Computed values

According to DFT-r2SCAN, LaPtBr in P$\bar{3}$m1, No. 164 has a magnetization M of 0.00 μB/atom.

According to DFT-r2SCAN, Li6MgAl2 in Pnnm has a magnetization M of 0.00 μB/atom.